Simulation summary

MnCoCd2 in P4/mmm; DFT (PBEsol) (remark: without LO-TO splitting); highest zone-center phonon frequency 232 cm-1